Simulation summary

With GFN1-xTB (tight binding), we obtain for Al2B5N7 (C2) a K0 of 263 GPa.

Calculations on Sn2Rh (Fm-3m) with MACE-MPA-0 (machine-learned potential) yield a K0 of 86 GPa.